First-principles data

| Compound | Space group | Theory | Color coordinate L* | a* | CIELAB b* | Metric chroma C*ab |
|---|---|---|---|---|---|---|
| Pd2Se3 | R-3c | DFT (r2SCAN) | 82 | -3 | -3 | 4 |
| ScNbCoRu | P4mm | DFT (r2SCAN) | 78 | -2 | -1 | 2 |
| Y5Rh2Te | I4/mcm | DFT (r2SCAN) | 74 | 2 | 3 | 4 |
| HfMnAu4 | P4/mmm | DFT (r2SCAN) | 74 | 0.00 | 0.00 | 1 |
| Sr4Ag2N | I4/mmm | DFT (r2SCAN) | 65 | 6 | 0.00 | 6 |
| Fe5GaAl2 | I4/mmm | DFT (r2SCAN) | 76 | -1 | 3 | 3 |
| La2Ir4Sn3Sb | P-4m2 | DFT (r2SCAN) | 74 | 0.00 | 4 | 4 |
| Ca2Ir5SnSi2 | P4/mbm | DFT (r2SCAN) | 81 | -3 | 12 | 13 |
| Zr6Zn5Al | Immm | DFT (r2SCAN) | 81 | -2 | 2 | 3 |
| YMgGa3 | I-4m2 | DFT (r2SCAN) | 81 | -3 | 6 | 6 |
| Sc4Cu2AgAl | R-3m | DFT (r2SCAN) | 72 | 2 | 0.00 | 3 |
| Ir2HfGa | I4/mmm | DFT (r2SCAN) | 74 | 8 | -3 | 8 |